First-principles data

Calculations on CsSrBi (P4/nmm) with r2SCAN shifted to the HSE06 gap + spin-orbit coupling yield a calculated E_onset − Eg of 0.41 eV, a lowest photon energy with direct absorption coefficient α_dir ≥ 10 μm⁻¹ of 1.95 eV, a direct absorption coefficient at 589 nm of 14 per μm and a maximum theoretical PV efficiency for a 0.5-micrometer-thick absorber (direct absorption only) of 21.6 %.
Calculations on Tl2PrScTe4 (P2/m) with r2SCAN+rVV10 shifted to the HSE06 gap (remark: 4f levels left out) yield a calculated E_onset − Eg of 1.21 eV, a lowest photon energy with direct absorption coefficient α_dir ≥ 10 μm⁻¹ of 2.24 eV, a direct absorption coefficient at 589 nm of 5.4 per μm and a maximum theoretical PV efficiency for a 0.5-micrometer-thick absorber (direct absorption only) of 5.8 %.
Calculations on CsIrF6 (P-1) with r2SCAN shifted to the HSE06 gap yield a calculated E_onset − Eg of 0.00 eV, a lowest photon energy with direct absorption coefficient α_dir ≥ 10 μm⁻¹ of 5.11 eV, a direct absorption coefficient at 589 nm of 1.4 per μm and a maximum theoretical PV efficiency for a 0.5-micrometer-thick absorber (direct absorption only) of 6.1 %.
Calculations on RbLiOs2O8 (C2/m) with r2SCAN shifted to the HSE06 gap yield a calculated E_onset − Eg of 0.16 eV, a lowest photon energy with direct absorption coefficient α_dir ≥ 10 μm⁻¹ of 2.50 eV, a direct absorption coefficient at 589 nm of 1.3 per μm and a maximum theoretical PV efficiency for a 0.5-micrometer-thick absorber (direct absorption only) of 16.0 %.